Crystal, Symmetry, Theory, Volumetric mass density [g/cc], Energy above the convex hull of competing phases [meV/atom], Cohesion energy [eV per atom], Fermi-level density of states [per eV per atom]
Ti5As4, P6_3/mcm, r2SCAN meta-GGA, 6.37, 123, 4.79, 0.69